{"compound": "Nb7LiO12", "space_group": "#14", "method": "DFT (r2SCAN)", "dNN(Li–O) [Å]": 1.85, "dNN(Nb–O) [Å]": 1.92}
{"compound": "Ra2YbBiO6", "space_group": "Fm-3m", "method": "hybrid DFT (HSE06)", "theoretical electronic band gap [eV]": 3.16}